Simulation summary

compound & case & functional & largest Wiberg index between hafnium and any aqua ligand \\
\hline
[Hf(C$_{7}$H$_{3}$NO$_{4}$)(OH)$_{2}$(H$_{2}$O)$_{2}$] in aqueous solution & pentagonal bipyramidal, singlet, ligand bound by 2 carboxyl O and 1 ring N; ligand, in any protonation state: dipicolinate & ωB97M-V/SMD//B3LYP-D4 with no outer waters & 0.35 \\